{"compound": "PbICl", "space_group": "C2/m, #12", "method": "r2SCAN+rVV10", "volume [Å³/atom]": 32}
{"compound": "GaTeCl", "space_group": "Pnnm, #58", "method": "derived from perturbation theory for the dielectric response (r2SCAN)", "birefringence within the layers": 0.210}
{"compound": "PdBe", "space_group": "P213", "method": "r2SCAN", "formation energy [eV/atom]": -0.5}
{"compound": "PdSb₂", "space_group": "Pnnm, #58", "method": "r2SCAN", "formation energy [eV/atom]": -0.3}
{"compound": "delafossite CuGaO₂", "system": "temperature: 300, grain: 20", "method": "r2SCAN", "mean lattice thermal conductivity with one isotope of each element at 300 K by the Boltzmann equation in r2SCAN [W/(m K)]": 31.58, "mean width of the phonons, as a share of their frequency, at 300 K by the Boltzmann equation in r2SCAN [%]": 1.7, "share of the lattice thermal conductivity that is tunnelling between modes at 300 K by the Boltzmann equation in r2SCAN [%]": 0.0, "share of the heat-carrying phonons' scattering that is by four-phonon collisions at 300 K by the Boltzmann equation in r2SCAN [%]": 12}
{"compound": "GeI₃F", "space_group": "R3m, #160", "method": "HSE06", "theoretical least direct gap [eV]": 2.83}
{"compound": "HgGaBSe₄", "space_group": "I4̄, #82", "method": "r2SCAN", "volume [Å³/atom]": 24}
{"compound": "Cd₂SiO₄", "space_group": "I4̄2m, #121", "method": "HSE06", "volume [Å³/atom]": 15}
{"compound": "LiYPdSb", "space_group": "F4̄3m, #216", "method": "r2SCAN", "volume [Å³/atom]": 19}
{"compound": "Cs₂Te₂", "space_group": "Immm, #71", "method": "r2SCAN+rVV10", "net magnetic moment [μB/atom]": 0.0}
{"compound": "Ba₃Au₂F₄", "space_group": "Cmmm, #65", "method": "r2SCAN+rVV10", "formation energy [eV/atom]": -3.0}
{"compound": "Na6Li2Hg", "space_group": "P4mm", "method": "r2SCAN", "volume [Å³/atom]": 30}